First-principles data

We ran r2SCAN on an O atom (bonded to 1 Ga and 3 Zn; 3.46 Å from the defect) at an O vacancy holding one H (charge +1; as H on metal; the missing O was bonded to 2 In and 1 Zn; nearest metals Zn at 2.1 Å, In at 2.1 Å, In at 2.1 Å, Ga at 3.0 Å and Zn at 3.5 Å) in a-InGaZnO₄ obtained at a quenching rate of 3 K ps⁻¹ (remark: such values missed their lab check; a learned potential made the glass) and found that its quadrupole coupling C_Q of ¹⁷O is 3.66 MHz and its field-gradient asymmetry η is 0.19.